Ag5F4S [I4/m] was studied in DFT (r2SCAN), where its plasma frequency equals 1.90 eV, its rms electron group velocity at E_F equals 2.05 ×10⁵ m/s, its ρλ equals 29.4 ×10⁻¹⁶ Ω m², its ω_p,min equals 1.14 eV, its largest intraband plasma frequency equals 2.87 eV and its resistivity scaling figure of merit ρλ for the best axis equals 13.3 ×10⁻¹⁶ Ω m².